Simulation summary

Crystal	System	Functional	Remark	Result
amorphous In-Ga-Zn oxide (In:Ga:Zn = 5:1:3)	interstitial H (charge 0; as H on metal; nearest metals Zn at 1.8 Å, In at 2.0 Å, In at 2.7 Å, Zn at 2.9 Å and Zn at 3.6 Å)	LAK on r2SCAN geometries	not checked against measurements; a learned potential made the glass; the structure isn't a minimum in HSE06; this form is never the stable one in HSE06	rms EPR linewidth ΔB<sub>rms</sub> (whole pattern, In, Ga and H hyperfine structure) 16.1 mT; overall ESR hyperfine broadening from In, Ga and H nuclei (standard deviation σ, single dominant nucleus excluded) 10.0 mT; spin PR (fraction of the ~170-atom supercell) 0.048
gas-phase reaction [AlFCl2]2 → 2 AlFCl2	-	a collision-limit estimate on ωB97M-V//PBE0-D3(BJ)	not checked against measurements	log10 of the upper limit to the high-pressure-limit rate constant (s⁻¹) at 200 °C -1.2; log10 of the upper limit to the high-pressure-limit rate constant (s⁻¹) at 300 °C 2.5; log10 of the upper limit to the high-pressure-limit rate constant (s⁻¹) at 400 °C 5.0